Calculated properties

When a freestanding (111)-oriented Hf0.5Zr0.5O2 thin film 5 cation layers thick, cut from the ferroelectric orthorhombic Pca2_1 phase (polar axis c, Hf and Zr in alternate planes, with 1 × (O²⁻ added on the positive face and O²⁻ taken off on the negative face) per 45 Å² cell) is calculated with r2SCAN+rVV10 (remark: not checked against measurements; includes the effect of the field from its faces' net charge), the excess in-plane normal force per unit width per face perpendicular to the 7.14 Å cell edge (positive in tension) is 2.74 N/m and the per-face excess shear stress magnitude along the 7.14 Å cell vector is 0.36 N/m.